{"compound": "MgNb₂Se₆", "space_group": "P4₂/mnm", "method": "RPBE", "calculated band gap [eV]": 0.00}